{"formula": "F-43m ZnSe(111)A on P-3m1 Pr2O2Se(0001)", "xc": "r2SCAN+rVV10", "work of separation (WoS) [J/m2]": 1.21, "smallest cross-interface atomic separation [Å]": 2.03, "interface dipole (ID) [eV]": 1.02}